Computed values

We ran DFT-r2SCAN on a (010) slab of monoclinic GdMoO4Cl [C2/m] and found that its γ_surf is 0.40 J/m^2.
We ran r2SCAN+rVV10 on Mg4Pd5Sb4 [R3m] and found that its net spin moment is 0.00 μB per atom.
We ran DFT-r2SCAN on monoclinic SrAlSiN3 [Cc] and found that its theoretical density is 4.18 g/cm³, its formation energy with respect to competing phases is 5 meV per atom and its cohesive energy is 5.54 eV atom⁻¹. When SrAlSiN3 (orthorhombic, Cmc21) is measured, the density is 4.145 g/cm³ (calculated from X-ray cell).
When Hf2GeN [P63/mmc] is calculated with DFT-PBEsol, the atomic volume is 14.9 Å³ per atom.
We ran DFT-r2SCAN on tetragonal Hf-Pd compound Hf3Pd5 [P4/mmm] and found that its theoretical density is 12.90 g/cm³, its formation energy with respect to competing phases is -6 meV per atom, its cohesive energy is 5.75 eV atom⁻¹ and its electronic density of states at the Fermi level N(EF) is 0.44 per eV per atom.
When tetragonal La3CSb [P4/mbm] (rich: C) is calculated with DFT-r2SCAN, the γ (most stable face and termination, C-rich limit) is 0.35 J/m^2 and the work function Φ for the most stable facet and termination at the C-rich limit is 2.49 eV.
We ran DD-r2SCANH with spin-orbit coupling on CdGa4As4Se [R3m] and found that its calculated energy gap is 1.05 eV.
We ran DFT-r2SCAN on PrCoC2 [Cc] and found that its theoretical density is 7.07 g/cm³, its formation energy with respect to competing phases is -78 meV per atom and its electronic density of states at the Fermi level N(EF) is 0.15 per eV per atom.